Calculated properties

According to GGA-PBEsol, ZrNbFe2Ir2Ga2 [#115] has a DOS within ~0.2 eV of E_F of 0.341 states/eV per atom, a spin polarisation near the Fermi level of 63.27 % and a maximum local spin moment of 0.538 Bohr magnetons.
According to MACE-MPA-0 (machine-learned potential), Sc4NiPt2Pd intermetallic [#166] has an elastic constant C44 of 37.30 GPa, a Poisson's ratio (Hill) of 0.347, a v_L (polycrystal) of 4.458 km/s, a transverse acoustic velocity v_T in polycrystalline form of 2.156 km/s and a Θ_D (elastic) of 278.1 K.
At the MACE-MPA-0 (machine-learned potential) level, RuPt intermetallic [#123] (remark: without LO-TO splitting) shows a maximum zone-center phonon frequency (no LO-TO splitting) of 158 1/cm.
According to TASK, B2PAs [I-42d] has a computed E_gap of 1.48 eV.
At the HSE06 level, Ti2Se3Te [#160] (remark: doubtful) shows a computed minimum direct energy gap of 0.877 eV.
At the r²SCAN level, CdTiTeO6 [#149] shows a unit cell dimension a of 5.167 Å, a c of 4.812 Å, a density ρ of 5.729 g cm⁻³ and a mean nearest-neighbor separation of 1.976 Å.
At the r²SCAN+D3(BJ)-ATM level, Sc4CSeS2 [#69] shows a DOS within ~0.4 eV of E_F of 0.353 states/eV per atom.
According to GGA-PBEsol, SrNi3B (strontium nickel boride) [#74] has a DOS within ~0.2 eV of E_F of 0.433 states/eV per atom, a VRH shear modulus G of 51.71 GPa, an E_VRH of 134.0 GPa, a Poisson's ratio (Hill) of 0.296, a v_L (polycrystal) of 5.301 km/s and a transverse acoustic velocity v_T in polycrystalline form of 2.855 km/s.
According to rMGGAC, MgBe4SSe4 [#160] has a computed minimum direct energy gap of 3.858 eV.
At the GGA-PBEsol level, Fe2AsI [R3m] shows a volume of 20.1 A^3/atom.
At the PBEsol+U level, GdPd2Si2 (gadolinium palladium silicide) [#139] (uniaxial strain ε = -3% along [001]) shows a computed E_gap of 0.00 eV.
At the GGA-PBEsol level, MgVO3 (magnesium vanadium oxide) [#63] (under biaxial strain of +0.8% in the (100) plane) shows a net magnetization of 0.20 μB/atom.
According to GGA-PBEsol, CrPd6Au2 [C2/m] has a net magnetization of 0.36 μB/atom.
At the GGA-PBEsol level, Cd2Al intermetallic [#71] shows a formation energy per atom of 0.10 eV/atom.
At the r²SCAN level, rhombohedral LaAlO3 [R-3c] shows a strong optical absorption onset E_onset at 10 μm⁻¹ of 5.336 eV, a reflectivity at 589 nm of 12.81 %, a n(589 nm) of 2.115, a 589 nm extinction coefficient of 0.000, a n(193 nm) of 2.357 and a 193 nm extinction coefficient of 0.965. In the lab, LaAlO3 (R-3c) shows a refractive index of 2 (single crystal, at 611 nm).
At the LDA level, tin ditelluride (SnTe2) [#140] shows a volume of 30.4 A^3/atom.